HSE06+D3(BJ) predicts that Cl substituting for S (site 3 of 4) in HfZrS2Se2 (P3m1) (1 in 12) (remark: doubtful) has a theoretical maximum gap around the Fermi energy of 0.890 eV, a net spin magnetic moment per cell of 0.500 μ_B and a maximum local spin moment of 0.105 μ_B. PBEsol+DMFT predicts that substitutional zinc on the lithium site (site 2 of 2) in defect antifluorite Li6CoO4 (sublattice concentration 1/24) has a maximum dynamically screened moment of a d shell in the paramagnetic state of 2.857 μ_B and a max. d-shell μ_inst of 2.883 μ_B. MS1 predicts that the (100) surface plane of SnGe4Si (I-4m2, no. 119) (H-passivated thin film, t = 6.1 Å) has a conduction band minimum below the vacuum level of 3.2 eV. r2SCAN+SOC predicts that Cd substituting for Bi in ZrPd6Bi (P4/mmm) (1 in 4) (remark: doubtful: it includes the strain energy of another functional's geometry) has an energy of substitution of -1.3 eV. DFT (r2SCAN) gives CaNi3O4 (Pm-3n) a mean density of states in a window of roughly ±0.4 eV centred on EF of 0.290 states/eV per atom. DFT (LDA) gives a neutral gallium-site vacancy (site 2 of 3) in Ga3AlNAs3 (Pm, no. 6) (32 atoms/cell) (remark: doubtful) a net spin magnetic moment per cell of 0.207 μ_B and a maximum local spin moment of 0.051 μ_B. optB88-vdW gives GeScGaTe4 (I-4, no. 82) (remark: doubtful: the gap is so narrow that the bands may be inverted) a harmonic average of the effective mass of holes over crystal directions of 0.617 m_0. r2SCAN-L predicts that substitutional strontium on the lutetium site in lutetium iridium boride LuIr3B2 (P6/mmm, no. 191) (sublattice concentration 1/6) (remark: doubtful: it includes the strain energy of another functional's geometry) has an energy of substitution of 1.2 eV. hybrid DFT (HSE06) predicts that a neutral cadmium-site vacancy (site 2 of 3) in ordered Cd0.875Hg0.125S0.25Se0.75 (P3m1, no. 156) (32-atom supercell, referenced to the pure elements) (remark: doubtful: it includes the strain energy of another functional's geometry) has an E_form of 4.5 eV. DFT (r2SCAN) predicts that the Ta-Nb-Ni compound Ta5Nb2Ni6 (R-3m, no. 166) has a ΔHf of -0.3 eV/atom. DFT-PBEsol predicts that substitutional cadmium on the aluminum site (site 2 of 4) in aluminum hafnium zirconium carbide Al4HfZr2C6 (R3m, no. 160) (sublattice concentration 1/16) has a mean density of states in a window of roughly ±0.4 eV centred on EF of 0.180 states/eV per atom. hybrid DFT (HSE06) predicts that the (11-20) surface of Ba3Sr (P-6m2) (4.3 Å film) has a work function φ of 2.3 eV. DFT (r2SCAN) predicts that Ir substituting for Co (site 1 of 2) in C14 NbCo2 (P63/mmc) (1 in 24) has an energy of substitution of -0.6 eV. DFT (r2SCAN) gives the (010) surface plane of Rh-Cu-Al compound Rh2CuAl8 (C2/m, no. 12) (20.4 Å thick) an average nearest-neighbor distance ⟨dNN⟩ of 2.533 Å, a film thickness (nucleus to nucleus) of 18.06 Å and a smallest interatomic separation of 2.461 Å. hybrid DFT (HSE06) gives the (100) surface plane of ordered Cd0.5Hg0.5S (Pna2_1, no. 33) (7.2 Å thick) a theoretical energy band gap of 2.0 eV. hybrid DFT (HSE06) predicts that I substituting for Se in Cu2HgSnS3Se (Cm) (1 in 4) (remark: doubtful: it includes the strain energy of another functional's geometry) has an energy of substitution of 1.3 eV.